First-principles data

PET-MAD-S 1.6+D3(BJ) (machine-learned potential) predicts that monoclinic In4BAs3Sb2 in Cm has a mean atomic volume of 26.7 Å^3/atom.
GGA-PBEsol gives cubic Mg3HgSe4 in P-43m an enthalpy of formation of -0.95 eV/atom.
Experimentally, unstrained InSe (rhombohedral, R3m) has a band gap of 1.32 eV (indirect). HSE06+D3 predicts that γ-indium monoselenide ([1-100], [0001] shear strain component = +3%) has a computed band gap E_g of 1.21 eV.
HISS+SOC gives cubic polonium dioxide in Fm-3m (biaxially strained by +1% in the (001) plane) a computed minimum direct band gap of 4.226 eV, an E_strained − E_unstrained of 3.527 meV/atom and a half-trace of the in-plane stress tensor (compression negative) of 4.229 GPa.
GGA-PBEsol predicts that L12 ZnPt3 in Pm-3m (same cell size and shape as CoPt3) (remark: without LO-TO splitting) has a highest optical phonon frequency at Γ of 217 cm^-1.
GGA-PBEsol gives rhombohedral PdAu2Sn4 in R-3m (under uniaxial strain of +3% in the [0001] direction, other dimensions fixed) a density of states within about 0.2 eV of the Fermi energy of 0.422 states/eV per atom, an E_strained − E_unstrained of 7.067 meV/atom and a uniaxial stress (+ tensile, − compressive) of 3.226 GPa.
evGW0@PBEsol gives Rb2CsIrO6 in Fm-3m a photon energy at which the absorption coefficient reaches 10 μm⁻¹ of 3.207 eV, a R at 589 nm of 17.30 %, an index of refraction at 589 nm of 2.424, an extinction coefficient k at 589 nm of 0.000, an index of refraction at 193 nm of 1.454 and an extinction coefficient k at 193 nm of 0.004.
GGA-PBEsol predicts that triclinic SrCaSb4 in P-1 has a mass density of 5.896 g/cm3, a mean nearest-neighbour distance of 3.052 Å, a lattice parameter a of 6.382 Å, a cell parameter along the b axis of 6.389 Å, a lattice parameter c of 8.921 Å and an avg. distance from Sr to its 10 NNs of 3.402 Å.